Formula	Symmetry	Functional	Theoretical density [g/cc]	ΔE vs. competing phases [meV per atom]	Cohesive energy [eV per atom]	Density of states at the Fermi level [per eV per atom]
HfRe₂Ta	Fm3̄m	r2SCAN	18.22	6	7.73	0.54